{"compound": "an O vacancy with added H near the interface of orthorhombic Hf0.5Zr0.5O2(100) on amorphous SiO2", "system": "0.7 Å into the orthorhombic Hf0.5Zr0.5O2 from interface 1", "method": "r2SCAN meta-GGA", "remark": "one site in one model; a metastable level in HSE06; the passivant doesn't stay bonded at the defect; includes a wider rearrangement of the stack; its depth differs with its charge; the same calculation in HSE06 missed its lab check", "defect charge transition energy (+3/+2) above the valence band edge of orthorhombic Hf0.5Zr0.5O2 [eV]": 4.23}